Q: What does vdW-DF2 give for BuSH adsorbed on Ir(111), with a quarter layer of O in fcc hollows (2×2) (coverage 0.98 per nm², intact) (remark: not checked against measurements)?
A: The adsorption energy E$_{ads}$ (negative = exothermic) is -1.27 eV.

Task: estimate the rev-vdW-DF2 result for an adlayer of atomic O on Si-terminated ZrSi2(021) (axes c < a < b) (0.92 nm² cell) (remark: not checked against measurements).
Answer: average formation energy per adsorbate with respect to O$_{2}$ gas, 1.1 adsorbates/nm² -3.94 eV and average formation energy per adsorbate with respect to O$_{2}$ gas, 4.4 adsorbates/nm² -3.81 eV

Q: What does r²SCAN give for a Zn atom (bonded to 4 O at 1.92 to 2.01 Å) in amorphous gallium-zinc oxide (1:5 Ga:Zn) (defect-free, quenched sample 1) (remark: such values missed their lab check; a learned potential made the glass; the sign means little, as η is near 1)?
A: The ⁶⁷Zn quadrupole coupling constant (C_Q) is 15.3 MHz and the electric-field-gradient (EFG) asymmetry η is 0.96.

Task: estimate the rev-vdW-DF2 result for WF$_{6}$/Ta(110), clean surface (coverage 0.81 per nm², reacted: split into WF4 (on Ta) and 2 × F (on Ta), 2 W-F bonds opened) (remark: the same calculation in r2SCAN+rVV10 missed its lab check; other products may be lower).
Answer: reactive adsorption energy relative to the gas-phase molecule (negative = exothermic) -5.14 eV

Q: What does r2SCAN+rVV10 give for a freestanding 2-cation-layer ($\bar{2}$01) slab cleaved from bulk C2/m β-Ga$_{2}$O$_{3}$ (indexed on a 12.2 × 3.0 × 5.8 Å cell, bare) (remark: not checked against measurements; the film left that phase as it relaxed, and what it became depends on the search)?
A: The vertical distance from cation layer 1 to cation layer 2, counted from the face where the vacuum level is higher is 1.961 angstrom.

Task: estimate the r²SCAN result for an O atom (bonded to 1 In, 2 Ga and 1 Zn; 3.83 Å from the defect) at interstitial H (charge +1; as a hydroxyl; nearest metals In at 2.6 Å, In at 2.6 Å, Zn at 2.8 Å, Ga at 3.0 Å and Ga at 3.0 Å) in amorphous InGaZnO4 of low density (5.53 g/cm³) (remark: such values missed their lab check; a learned potential made the glass).
Answer: C_Q(¹⁷O) -1.20 MHz and electric-field-gradient (EFG) asymmetry η 0.41

Task: estimate the HSE06-D3(BJ)//r2SCAN+rVV10 result for the reaction Ru(C6H6)(chd) → Ru(C6H6)* + chd (Ru(C6H6)(chd) = (benzene)(1,3-cyclohexadiene)ruthenium) at a full inhibitor layer of acetylacetone (enol) (bound by Hacac + NH2* → C5H7O2* + NH3; 3.4 per nm²), less one molecule per cell, on amorphous Si3N4 with 4.3 NH2 and 4.3 NH per nm² (1.16 nm² cell) (remark: not checked against measurements; from a constrained structure, not a true saddle; its edge-sharing tetrahedra may be unusually reactive; one patch of a glass that a learned potential made; the slab has a lower form; the true top may be higher).
Answer: transition-state energy referenced to the reactants at infinite separation 2.96 eV, transition-state energy relative to the adsorbed state 3.60 eV and transition-state destabilization by the inhibitor (positive if raised), inhibited minus uninhibited surface at their respective best sites 1.29 eV

Q: What does r2SCAN+rVV10 on rev-vdW-DF2 geometries give for an ordered monolayer of the phosphonic acid C11H25O3P (R-PO(OH)2 → RPO3H* + ½ H2, R = undecyl) on bare Cu(100) substrate (4.51 molecules per nm², 2 per cell) (remark: not checked against measurements)?
A: The monolayer formation energy per molecule from the uncoated substrate and the vapor (negative values favorable) is -2.93 eV and the work function of the surface without the monolayer is 4.65 eV.

Task: estimate the transition-state theory on RPBE//r2SCAN+rVV10 result for the reaction B2H6(g) → BH3* + BH3* (dissociative adsorption; the two halves go to opposite ends of two neighbouring dimers) at whichever two nearby dimer atoms give the lowest path (bare Si and bare Si) on clean silicon (001) surface with a 2×1 reconstruction (2.36 nm² cell) (remark: r2SCAN+rVV10 missed its lab check on barriers).
Answer: log10 of the gas-surface reaction rate in s⁻¹ per free site at a reactant gas pressure of 1 Torr and 400 °C -1.6, log10 of the gas-surface reaction rate in s⁻¹ per free site at a reactant gas pressure of 1 Torr and 600 °C -0.7, log10 of the gas-surface reaction rate in s⁻¹ per free site at a reactant gas pressure of 1 Torr and 800 °C 0.0, log10 of the gas-surface reaction rate in s⁻¹ per free site at a reactant gas pressure of 1 Torr and 1000 °C 0.4, log10(k/s⁻¹) from an intermediate at 400 °C 8.1 and log10(k/s⁻¹) from an intermediate at 600 °C 9.3

Q: What does r²SCAN give for Ni on Si's site in 3C-SiC (F-43m) (net spin 2 μB at charge 0 and 3 μB at charge -1) (remark: from an extrapolated curve; such barriers missed their lab check, and real ones can be far lower)?
A: The height of the crossing point above the initial-state minimum in the configuration coordinate diagram, hole capture at q = -1 is 0.46 eV.

Q: What does r²SCAN give for the In-Zn complex formed by replacing two Ag atoms with one In and one Zn in silver (Ag) (Fm$\bar{3}$m) (108-site supercell, 5.03 Å apart, on lattice sites 5.03 Å apart, sharing 2 host neighbours)?
A: The change in relaxation volume upon pair formation is 1.0 Å³, the max. displacement of a matrix atom is 0.05 angstrom, the QTAIM atomic charge q(In) is 0.46 e, the shortest In-Ag interatomic distance is 2.92 angstrom, the off-center displacement of In is 0.01 angstrom and the QTAIM atomic charge q(Zn) is 0.33 e.

Task: estimate the r2SCAN+rVV10 result for one H2 molecule in porous OSG low-k dielectric (SiCOH) with Si:CH3 = 3:2 (represented by Si$_{27}$C$_{18}$O$_{45}$H$_{54}$) (at one cell's lowest site, centred 2.78 Å from the nearest atom of the undisturbed glass, closest contact H to H 2.68 Å, at rest) (remark: the glass is a bond-switching model).
Answer: net Bader charge on the molecule 0.00 e, intramolecular bond distance 0.745 angstrom, max. atomic displ. (host atoms) 0.09 angstrom and ΔE$_{strain}$ of the amorphous host 0.00 eV

Task: estimate the r²SCAN result for Zr on Li's site in ferroelectric LiTaO3 (R3c) (remark: the spin is unsure).
Answer: N$_{unpaired}$ (q = +3) 0.0, N$_{unpaired}$ (q = +2) 1 and N$_{unpaired}$ (q = +1) 0.0

Task: estimate the HSE06 + Boltzmann transport with a constant mean free path result for LiGe (I4$_{1}$/a) (r2SCAN structure) (remark: not checked against measurements; its Fermi surface is small, so slight doping could change this greatly).
Answer: Δρ$_{⊥}$/ρ$_{0}$ (orbital, averaged over three axes, Bλ = 100 T·nm) 4.2 %, Δρ$_{⊥}$/ρ$_{0}$ (orbital, averaged over three axes, Bλ = 1000 T·nm) 210 %, three-axis-averaged longitudinal orbital magnetoresistance at Bλ = 100 T·nm 1.5 % and three-axis-averaged longitudinal orbital magnetoresistance at Bλ = 1000 T·nm 20 %

Q: What does HSE06 ΔSCF on r2SCAN geometries give for an In atom (with a share of the trapped electrons; neighbours O at 2.10, 2.13, 2.28, 2.28 and 2.40 Å; nearest metal Ga at 2.76 Å; 1.99 Å from the defect) at an O vacancy (charge 0; the missing O was bonded to 3 In and 1 Ga; nearest metals Ga at 1.7 Å, In at 2.0 Å, In at 2.5 Å, In at 2.7 Å and In at 3.2 Å) in amorphous indium-gallium oxide (1:1 In:Ga) (remark: not checked against measurements; a learned potential made the glass; it may ionize in a larger cell)?
A: The core-electron binding energy shift ΔCEBE of In 3d from the In mean in the defect-free film is -0.96 eV.

Q: What does r²SCAN give for (111) cleavage with V replacing Al atoms at the fracture plane in aluminum (Al) (Fm$\bar{3}$m) (3.63 V per nm² or 1 per 4 primitive cells of the plane, neutral cell, cut between atomic planes 2.30 Å apart) (remark: not checked against measurements)?
A: The W$_{sep}$(with V) − W$_{sep}$(pure) per V atom for rigid cleavage is 0.40 eV, the critical cleavage stress σ$_{c}$ for rigid separation is 15.2 GPa and the relative change in cohesive strength (peak traction) vs. the pure crystal is 12.0 %.

Task: estimate the HSE result for Au on Ga's site in wurtzite GaN (P63mc) (in its lowest form at each charge) (remark: not checked against measurements).
Answer: formation energy relative to the unstrained crystal at -1.5% hydrostatic volume strain, charge +1, Fermi energy at the valence band edge 148 meV, formation energy relative to the unstrained crystal at +1.5% hydrostatic volume strain, charge +1, Fermi energy at the valence band edge -143 meV, change in defect formation energy at -2% biaxial strain in the (001) plane for charge state +1, with the Fermi level at the VBM 334 meV, change in defect formation energy at +2% biaxial strain in the (001) plane for charge state +1, with the Fermi level at the VBM -204 meV, E$_{form}$(ε = -1%) − E$_{form}$(ε = 0), uniaxial σ ∥ [100], q = +1, E$_{F}$ = E$_{V}$, lowest-energy orientation 93 meV and E$_{form}$(ε = +1%) − E$_{form}$(ε = 0), uniaxial σ ∥ [100], q = +1, E$_{F}$ = E$_{V}$, lowest-energy orientation -23 meV

Task: estimate the PBEsol on HSE06 geometries result for Cu on Al's site in alpha-Al2O3 (R-3c) (charge +1, spin 1/2, about C1 symmetry, nucleus: Cu with 6 O at 1.86 to 1.99 Å, part of the defect and with the most spin) (remark: transition-metal guests' couplings missed their lab check; the orbital term is left out, and may be large).
Answer: ⁶³Cu anisotropic HFCC T with A∥ = A$_{iso}$ + 2T -142 MHz

Q: What does HSE give for the carbon–oxygen complex (C$_{\mathrm{Si}}$–O$_{\mathrm{i}}$) in α-quartz silica (P3$_{2}$21) (charge -1, spin 1/2, about C1 symmetry, nucleus: O with 1 Si at 1.64 Å, part of the defect and with the most spin) (remark: this charge is never the stable one)?
A: The oxygen-17 hyperfine interaction tensor eigenvalue closest to zero is 82.7 MHz, the principal component of A(¹⁷O) with the second-largest magnitude is 85.9 MHz, the ¹⁷O principal hyperfine coupling constant (largest in magnitude) is -301 MHz and the core contribution to the ¹⁷O Fermi contact term is 109 MHz.

Task: estimate the r²SCAN result for InAs (F-43m) with Be on 3.7% of the In sites (6.6×10²⁰ cm⁻³) (periodic array of neutral dopants, at the undoped r2SCAN+rVV10 lattice) (remark: the same calculation in HSE06 missed its lab check).
Answer: SOC-induced change in optical effective mass (undoped host, rigid bands, same hole concentration) 23 %

Task: estimate the B2GP-PLYP-D3(BJ)//ωB97X-D3(BJ) result for the gas-phase ion-pair formation e⁻ + ZnMe(OCH2CF3) → Zn(OCH2CF3)⁻ + CH3⁺ + e⁻ (remark: not checked against measurements).
Answer: thermochemical reaction threshold ΔE(0 K) 10.90 eV

Q: What does HSE06 on r2SCAN geometries give for an O atom (bonded to 1 In and 2 Ga; 3.82 Å from the defect) at an O vacancy (charge 0; the missing O was bonded to 2 In and 2 Ga; nearest metals In at 2.0 Å, In at 2.0 Å, Ga at 2.1 Å, Ga at 2.5 Å and Ga at 3.1 Å) in amorphous indium-gallium oxide (1:5 In:Ga) (remark: such values missed their lab check; a learned potential made the glass)?
A: The C_Q(¹⁷O) is 5.61 MHz.

Task: estimate the LAK result for Mo3Te4 (R-3) (r2SCAN structure).
Answer: ρ₀λ product along a (constant mean free path approximation) 91.2 ×10⁻¹⁶ Ω m², (ρ₀λ)_c, constant mean free path 173 ×10⁻¹⁶ Ω m² and ρλ product (constant mean free path, from the direction-averaged conductivity) 108 ×10⁻¹⁶ Ω m²

Task: estimate the r2SCAN+rVV10 on rescaled r2SCAN geometries result for sulfur diffusing interstitially in IrAl (Pm$\bar{3}$m) (remark: not checked against measurements; the real crystal is probably full of vacancies, unlike this ideal one; the small cell strains the interstitial, raising its energy; the small cell strains the saddle, raising its energy).
Answer: 3D migration energy barrier E$_{m}$ without zero-point correction 0.78 eV and 3D diffusion barrier with r2SCAN zero-point correction 0.77 eV

Q: What does detailed balance with unit sticking on rev-vdW-DF2 give for adsorbed HCl on the Mo–Si-terminated t-MoSi$_{2}$(110) surface (t = tetragonal) (remark: this method missed its lab check on binding energies; some starts fell apart, so it may be short-lived)?
A: The log₁₀ of the desorption rate coefficient in s⁻¹ at 200 °C is 9.6, the log₁₀ of the desorption rate coefficient in s⁻¹ at 300 °C is 10.4 and the log₁₀ of the desorption rate coefficient in s⁻¹ at 400 °C is 10.9.

Task: estimate the r2SCAN+rVV10 result for the band of the Hf-O stretch of O bonded to Hf and three Mg (mixed with the skeletal bend at Mg bonded to six O; bend of OH bonded to three Mg; one mode per cell) at the reacting site after the step O-H* + HfCl4 → O-HfCl3* + HCl on hydroxylated MgO(111), with 13.1 bridging OH per nm² (0.9 nm² cell) (remark: the product may have lower forms).
Answer: average bond length for the stretching mode 1.930 angstrom, bond-parallel Cartesian force constant k$_{∥}$ between the two bonded atoms 19.7 eV/Å² and relative contribution of the named vibration to the band 46 %

Task: estimate the ωB97M-V with measured sublimation enthalpies and rev-vdW-DF2's formation energy of the solid result for the reaction 3 Al(CH3CH(CH2)CH3)3(g) + Cu(P(CH3)3)Cp(g) → CuAl2(s) + Al(CH3CH(CH2)CH3)2Cp(g) + 7 CH3C(CH2)CH3(g) + P(CH3)3(g) + 7/2 H2(g) (remark: this method missed its lab check).
Answer: ΔH$_{rxn}$(298 K) 3.76 eV

Task: estimate the RPBE ΔSCF on r2SCAN+rVV10 geometries result for a C atom (bonded to H, 2 C and Pt; one of 3 alike) of intact adsorbed Pt(MeCp)Me3 on CoSi$_{2}$(111) (bare, Si-Co-Si termination) (coverage 0.91 per nm²) (remark: its lab check passed, but had no case like this).
Answer: C 1s core-level binding energy relative to E$_{F}$ (calibrated against one experimental peak) 284.59 eV

Q: What does r2SCAN on r2SCAN+rVV10 geometries give for a surface Ru atom (bonded to 9 Ru, and to Ga of the adsorbate; level with the adsorbate-free surface's top heavy atom; one of 3 alike) beside reacted GaMe3 (split into CH3Ga (on Ru) and 2 × CH3 (on Ru)) on adsorbate-free Ru(0001) (coverage 0.99 per nm²) (remark: other products may be lower)?
A: The ground-state Bader charge of Ru is -0.17 e, the Bader charge on Ru in the core-hole state, including the charge of the hole is -0.44 e and the initial-state Ru 3d5/2 CLS range over like atoms (max − min) is 0.07 eV.

Task: estimate the r2SCAN+rVV10 result for tetrakis(dimethylamido)hafnium adsorbed on a-TiO$_{2}$ (4.1 OH/nm²) (1.46 nm² cell) (remark: not checked against measurements; one patch of a glass that a learned potential made).
Answer: energy of molecular adsorption, with negative values meaning bound -2.51 eV

Q: What does ωB97M-V//r2SCAN+rVV10 give for the etch reaction ZrF4(s) + 2 Hhfac(g) → ZrF2(hfac)2(g) + 2 HF(g) of bulk solid phase of ZrF$_{4}$ (C2/c) (remark: only r2SCAN+rVV10 has a lab check's verdict)?
A: The energy of the overall reaction per atom removed is 2.11 eV.

Q: What does ωB97X-D3(BJ) give for gaseous SrF⁻ (singlet, anion of: strontium monofluoride)?
A: The Hirshfeld atomic charge of Sr is -0.46 e and the Hirshfeld atomic charge of F is -0.54 e.